Calculated properties

trigonal K3LuNb2O8 [P-3m1] | DD-r2SCANH | theoretical band gap: 7.8 eV
tetragonal HfIr2In [I4/mmm] | DFT (PBEsol) | theoretical band gap: 0.0 eV
tetragonal BiAlO3 [P4mm] | CAM-B3LYP | theoretical band gap: 5.8 eV
tetragonal LaRuRh2B [P4/mmm] | OFR2 | theoretical band gap: 0.0 eV